Computed values

Within DFT-PBEsol, a neutral gallium-on-phosphorus antisite defect (site 2 of 4) in monoclinic In5Ga2P7 [Cm] (periodic cell with 28 atoms) is found to have a calculated energy gap between occupied and unoccupied states of 0.000 eV.
Within DFT (LDA), rhombohedral MoSeTe [R3m] is found to have an orientationally averaged effective hole mass (harmonic average) of 1.074 m_e, a G_VRH of 32.61 GPa, a modulus of elasticity (Hill average) of 80.26 GPa, an elastic stiffness coefficient c11 of 162.9 GPa and an elastic stiffness coefficient c12 of 42.12 GPa.
tetragonal K2Li2HfTiN4 [I-42m] was studied in HSEsol (remark: doubtful: it includes the strain energy of another functional's geometry), where its formation energy referenced to the P-4m2 phases of KLiTiN2 and KLiHfN2 equals 4.686 meV/atom.
rhombohedral Co2Ni3Cu2 [R3m] was studied in EAM (force field), where its elastic stiffness coefficient c44 equals 59.93 GPa.
The (0 1 0) face of monoclinic Rb2CaHfSe4 [C2/m] (4.0 Å slab) was studied in DFT (LDA), where its VBM depth below vacuum equals 5.11 eV.
Within DFT-PBEsol, an ultrathin sheet of Nb3MoO8 (remark: doubtful) is found to have a mean density of states in a window of roughly ±0.4 eV centred on EF of 0.459 states/eV per atom.
Within PBE+U, orthorhombic Cd2MnS3 [Imm2] is found to have an orientationally averaged effective hole mass (harmonic average) of 0.294 m_e and a maximum local spin moment of 4.254 μ_B.
An ultrathin sheet of trigonal Pd3P2S8 [P-3m1] (2-layer stack) was studied in PBE+D3(BJ), where its VBM depth below vacuum equals 6.25 eV.
Within DFT-PBEsol, brannerite-type CdV2O6 [C2/m] is found to have a minimum interatomic distance of 1.678 Å.
Within DFT-PBEsol, monoclinic Mg2GeSnN4 [Pc] is found to have a density ρ of 4.786 g cm⁻³, a mean NN distance of 1.966 Å, a length of lattice vector a of 5.330 Å, a unit-cell parameter b of 6.773 Å, a lattice parameter c of 5.689 Å and an angle between the a and c axes of the conventional cell of 90.02 °.
Within r2SCAN+rVV10, CrB-type NiB is found to have a mean density of states in a window of roughly ±0.2 eV centred on EF of 0.280 states/eV per atom and a mean Fermi velocity ⟨vF⟩ of 4.686 10⁵ m/s.
The (0 1 0) face of monoclinic InGaAl2N4 [Cm] (4.8 Å slab) was studied in HSE06@PBE, where its calculated band gap Eg equals 2.18 eV.
Within DFT-PBEsol, rhombohedral ScAlO3 [R3c] is found to have an orientationally averaged effective hole mass (harmonic average) of 1.085 m_e, a G_VRH of 103.3 GPa, a modulus of elasticity (Hill average) of 262.3 GPa, a frequency of the highest optical mode at Γ in the computed cell of 697.2 cm^-1, a formation energy referenced to the R-3c phases of Sc2O3 and Al2O3 of 29.21 meV/atom and an isotropic Poisson ratio (VRH) of 0.270. Experiment gives ScAlO3 (perovskite, Pnma) a shear modulus of 140 GPa (isotropic aggregate).
Within HSE06@PBE, an ultrathin sheet of monoclinic HfSSe [Cm] (2-layer stack) is found to have a calculated band gap Eg of 1.54 eV.
A neutral gold vacancy defect (next to 6 Ag and 6 Au) in tetragonal Ag3Au5 [I4/mmm] (supercell size: 32 atoms, chemical potential limit: Au-rich) was studied in DFT-PBEsol, where its formation energy E_f equals 0.94 eV.
A neutral silicon-on-germanium antisite defect (6-fold site) in monoclinic SnGe4SiN8 [C2/m] (pure-element reservoirs, 28-atom supercell) was studied in AM05 (remark: doubtful: it includes the strain energy of another functional's geometry), where its formation energy E_f equals -2.21 eV.
A (010) surface slab of FeNiB2 (thickness ≈ 7 Å, indices referred to the ordered cell, Mn substituted for the outermost Fe) was studied in DFT-PBE, where its magnetic moment per atom equals 0.43 μB per atom.
Within DFT-PBEsol, the (11-20) surface of ZrTiN2 [R-3m] (4.7 Å film) is found to have a surface energy of 2.96 J/m^2.
Within PET-OMat-S (machine-learned potential), a neutral Na vacancy (next to 6 Br) in Na2NBr [P-6m2] (32-atom cell, from the pure elements) is found to have a formation energy E_f of 0.61 eV.
Within DFT-PBE, orthorhombic Nb3CN2 [Immm] is found to have an enthalpy of formation of -0.90 eV atom⁻¹.
Within DFT-PBEsol, Mn substituting for Cu in RbCuO [I4/mmm] (1 in 12) (remark: doubtful) is found to have a maximum local spin moment of 3.687 μ_B.
Substitutional chlorine on the sulfur site in tetragonal ordered CdS0.5Se0.5 [P4/mmm] (1/8 substitution) was studied in r2SCAN+SOC (remark: doubtful: it includes the strain energy of another functional's geometry), where its substitution energy E_sub equals -0.66 eV.
The (10-10) surface of wurtzite ZnO [P63mc] (5.7 Å film) was studied in DFT-PBE, where its surface energy equals 0.77 J/m^2.
Within revPBE, the (10-10) face of hcp Fe (8.5 Å slab) (remark: doubtful) is found to have a mean density of states in a window of roughly ±0.2 eV centred on EF of 1.900 states/eV per atom.